First-principles data

At the r2SCAN level, a nearest-neighbor Zn_Al–Y_Al pair in α-aluminium oxide (space group R-3c) (charge state -1) shows an atoms-in-molecules (AIM) charge of one aluminum atom 2.8 Å from the defect's center of 2.52 e, an atoms-in-molecules (AIM) charge of one oxygen atom 3.0 Å from the defect's center of -1.63 e, an atoms-in-molecules (AIM) charge of one oxygen atom 3.1 Å from the defect's center of -1.64 e, an atoms-in-molecules (AIM) charge of one oxygen atom 3.2 Å from the defect's center of -1.59 e, an atoms-in-molecules (AIM) charge of one oxygen atom 3.4 Å from the defect's center of -1.62 e and an avg. Bader charge (2 Al sites, 3.6 Å from defect center) of 2.52 e.